Compound	System	Method	Result
gaseous Zn(SH)2⁺	doublet, cation of: bis(sulfanyl)zinc	ωB97X-D3(BJ)	shortest centre–ligand Zn–S bond distance 2.116 angstrom; longest center-to-ligand Zn–S distance 2.293 angstrom; angle subtended at Zn by two S atoms 178 deg
gaseous [Zn(SH)2]2	-	PBE0-D3(BJ)	d_min(Zn-S), central atom to ligand 2.166 angstrom; longest center-to-ligand Zn-S distance 2.351 angstrom; central Zn atomic charge from intrinsic atomic orbitals 1.25 e; QTAIM atomic charge q(Zn) at the central atom 0.91 e; central atom–central atom distance 2.992 angstrom